With HSE06, we obtain for rhombohedral KF₃ (R3̄m) a net magnetic moment μ of 0.00 μB per atom.

Calculations on tetragonal RaRh₂Ge₂ (I4/mmm) with r2SCAN yield a net magnetic moment μ of 0.00 μB per atom.

With r2SCAN+rVV10, we obtain for rhombohedral PdTe (R3̄m) a net magnetic moment μ of 0.00 μB per atom.

Calculations on cubic PdAs (Fm3̄m) with r2SCAN yield a net magnetic moment μ of 0.00 μB per atom.

With r2SCAN+rVV10, we obtain for orthorhombic Bi₂O₂S (Cmce) a net magnetic moment μ of 0.00 μB per atom.

Calculations on TcGe (P213) with r2SCAN yield a net magnetic moment μ of 0.00 μB per atom.

Calculations on ZnGeAs2 (Pna21) with r2SCAN+rVV10 yield a net magnetic moment μ of 0.00 μB per atom.

Calculations on hexagonal NaSiBO₄ (P6₃) with r2SCAN+rVV10 yield a net magnetic moment μ of 0.00 μB per atom.